We ran GGA-PBEsol on Cu3Ni3Sn2 intermetallic in Fmmm and found that its polycrystalline transverse sound velocity is 2.376 km s⁻¹ and its ΘD (elastic) is 337.9 K. When LaGdGa2Al6 intermetallic in Amm2 is calculated with PET-OMat-S (machine-learned potential), the polycrystalline transverse sound velocity is 2.522 km s⁻¹ and the ΘD (elastic) is 307.2 K.